MoW2 (No. 164), in the TiW2 lattice by DFT-PBEsol → basal-plane resistivity scaling figure of merit (ρ0λ) 7.439 10⁻¹⁶ Ω m², ρλ product along [001] 7.310 10⁻¹⁶ Ω m²
Ni by DFT-PBEsol → density of electronic states g(E) within roughly 0.2 eV on either side of the Fermi level 1.618 states/eV per atom, mean carrier speed at the Fermi energy 2.919 10⁵ m/s, spin polarisation near the Fermi level -78.67 %, maximum spin magnetic moment on a single atom 0.688 μ_B [experimental value: ordered moment = 0.6 μB (fcc, for Ni, 0 K, neutron diffraction)]